First-principles data

AlZr₄N₂ in P6₃/mmc by revTPSS (remark: the magnetic order is undecided) → total magnetic moment per atom 0.07 μB/atom
CuSbAs2 in I-42d by r²SCAN → total magnetic moment per atom 0.00 μB/atom
Rh₄SrAs₃ in P4/mmm by r²SCAN → total magnetic moment per atom 0.00 μB/atom
Al₂Tc in Cmcm by r²SCAN → total magnetic moment per atom 0.00 μB/atom
Cu₇Li in Fm3̄m by r²SCAN → total magnetic moment per atom 0.00 μB/atom
MgLi₂Cl₄ in Imma by r2SCAN+rVV10 → total magnetic moment per atom 0.00 μB/atom
monoclinic indium vanadate in C2/m by HSE06 → total magnetic moment per atom 0.00 μB/atom
SnPdNd in P6̄2m by BEEF-vdW (remark: 4f moments left out) → total magnetic moment per atom 0.00 μB/atom
MoO(PO4) in P4/n by r2SCAN+U+rVV10 (remark: the magnetic order is undecided) → total magnetic moment per atom 0.14 μB/atom
AgNa₃S₂ in Ibam by r²SCAN → total magnetic moment per atom 0.00 μB/atom
Ba4LaO5 in I4 by r²SCAN → total magnetic moment per atom 0.00 μB/atom
Nb₄O₅ in P4₂/nmc by r²SCAN → total magnetic moment per atom 0.00 μB/atom